Computed values

Q: What does HSE06 give for ZnCd2Mg3Te6 [P-4m2, No. 115] (+1.5% [001] uniaxial strain)?
A: The computed energy band gap is 2.31 eV.

Q: What does HSE06 give for Al2Ga2NAs3 [P-4m2, No. 115]?
A: The computed minimum vertical band gap is 1.175 eV.